formula; system; theory; remark; relative energy with respect to the polar structure [meV per 5-atom cell]
an α-In2Se3-type monolayer of In2S3; at +2% biaxial strain, in a form with sixfold metals and the middle anion centred (AbCaB), on the polar form's lattice; GGA-PBEsol; not checked against measurements; 96.82
monolayer α-In2Se3; in a form with sixfold metals and the middle anion moved along a lattice vector, on its own relaxed lattice; GGA-PBEsol; not checked against measurements; -27.17
an α-In2Se3-type monolayer of Ga2Se3; at -2% biaxial strain, in a form with sixfold metals and the middle anion moved along a lattice vector, on the polar form's lattice; r2SCAN+rVV10; not checked against measurements; 70.15
single layer of Ga2S3 adopting an α-In2Se3-type lattice; at +4% biaxial strain, in a form with sixfold metals and the middle anion centred (AbCaB), on the polar form's lattice; r²SCAN; not checked against measurements; 683.48